Simulation summary

We ran HSE06 hybrid DFT on CsMgBeCl5 in P1 (remark: doubtful) and found that its hole mass (harmonic mean over directions) is 3.356 m_e.
When SrCaMgAsSb in Cmc21 is calculated with DFT-LDA (remark: doubtful), the hole mass (harmonic mean over directions) is 0.334 m_e.
When In2LuAlS6 in R3 is calculated with r2SCAN meta-GGA, the hole mass (harmonic mean over directions) is 0.957 m_e.
We ran r2SCAN+rVV10 on K2NaLiZn2O4 in Cm (remark: doubtful) and found that its hole mass (harmonic mean over directions) is 1.337 m_e.